Calculated properties

Zn2SnO4 (P4122) with Si on 25% of the Sn sites (3.1×10²¹ cm⁻³), periodic array of neutral dopants, at the undoped r2SCAN lattice, no spin-orbit coupling
functional: DFT-r2SCAN
remark: the same calculation in HSE06 missed its lab check; other states lie between the host-like edges
computed doping-induced change in the separation of the host-like conduction and valence band edges: 0.010 eV